{"formula": "In₃Al₂PSb₄(112̄0)", "sg": "R3m", "case": "film thickness 6.6 Å", "xc": "GGA-PBEsol", "EA [eV]": 4.67}
{"formula": "Zr₂CuP", "sg": "Amm2", "case": "neutral Zr-on-Cu antisite (ZrCu), supercell of 28 atoms", "xc": "r²SCAN", "electronic DOS in a window of about ±0.4 eV centered on the Fermi energy [states/eV per atom]": 0.563}